We ran HSE06@PBE on ordered Hf₀.₅Zr₀.₅O₂ (space group P-4m2) (-0.75% biaxial strain in the (001) plane) and found that its calculated E_g^dir is 6.408 eV.

We ran PBEsol on AgO₂ (space group P4₂/mnm) and found that its volume is 14 Å^3/atom.

When Co4GeSi (space group P-6m2) is calculated with PBE, the crystal density is 8.370 g cm⁻³, the average nearest-neighbor distance is 2.328 Å, the lattice parameter a is 3.944 Å, the unit cell dimension c is 4.956 Å and the mean first-shell distance at the Co site is 2.536 Å.

We ran revPBE on Al2GaP3 (space group Cm) (remark: doubtful: it includes the strain energy of another functional's geometry) and found that its energy per atom referenced to the Imm2 atomic arrangement is -0.307 meV atom⁻¹.

We ran SevenNet-0 (machine-learned potential) on ordered Al₀.₅In₀.₅N (space group C2/m) and found that its volume is 11 Å^3/atom.

When InAuAgPd (space group P3m1) is calculated with PET-OMat-S (machine-learned potential), the lowest optical phonon frequency at Γ (imaginary shown as negative) is 51.47 cm⁻¹.

We ran PBEsol on Hf₂N₂S (space group P6₃/mmc) (-3% biaxial strain in the (0001) plane) and found that its lowest optical phonon frequency at Γ (imaginary shown as negative) is 55.56 cm⁻¹.

When CuCo₃ (space group I4/mmm) is calculated with PBE, the magnetic moment is 1.3 μB per atom.

When ZrNa₄CO₆ (space group C2) (+3% biaxial strain in the (010) plane, other dimensions held) is calculated with PBE, the calculated E_g^dir is 3.366 eV.

When Ta₂ScLuO₈ (space group P2) is calculated with PBEsol, the calculated E_g^dir is 3.971 eV.

When In3AlO6 (space group Cm) is calculated with MACE-MPA-0 (machine-learned potential), the lowest optical phonon frequency at Γ (imaginary shown as negative) is -89.38 cm⁻¹.

When lead(II) iodide (space group Cmce) is calculated with PBE, the calculated electronic band gap is 2.3 eV. As measured, PbI2 (P-3m1) has a band gap of 2.6 eV (300 K).

We ran HSE06@PBE on HgCd₂S₂Se (space group P3m1) (+0.8% biaxial strain in the (0001) plane) and found that its calculated electronic band gap is 0.9 eV.

We ran HSEsol on cupric fluoride (space group Pbca) and found that its magnetic moment is 0.0 μB per atom.

We ran PBEsol on ordered NiAs₀.₅Sb₀.₅ (space group P-6m2) (at 8 GPa) and found that its electronic DOS in a window of about ±0.2 eV centered on the Fermi energy is 0.499 states/eV per atom and its avg. Fermi velocity v_F is 5.956 10⁵ m/s.

When ordered CdSe₀.₅Te₀.₅ (space group P-4m2) is calculated with r2SCAN, the crystal density is 5.598 g cm⁻³, the average nearest-neighbor distance is 2.719 Å, the lattice parameter a is 4.497 Å, the unit cell dimension c is 6.327 Å and the shortest interatomic distance involving Cd is 2.687 Å.